We ran PBEsol on ordered K₀.₅Na₀.₅H (#166) (carriers: electrons, per-atom: 0.1) and found that its Tc at 0.1 e/atom electron doping is 4.3 K, its superconducting critical temperature Tc at an electron doping of 0.1 per atom (anisotropic theory) is 6.3 K, its EPC constant λ for n-type doping of 0.1 electrons/atom is 0.52 and its logarithmic moment ω_log of the Eliashberg function at a doping level of 0.1 e⁻/atom is 33 meV.

When O3-NaRhO2 (R-3m) (carriers: electrons, per-atom: 0.1) is calculated with PBEsol, the Tc at 0.1 e/atom electron doping is 12.2 K, the superconducting critical temperature Tc at an electron doping of 0.1 per atom (anisotropic theory) is 12.6 K, the EPC constant λ for n-type doping of 0.1 electrons/atom is 0.81 and the logarithmic moment ω_log of the Eliashberg function at a doping level of 0.1 e⁻/atom is 22.3 meV.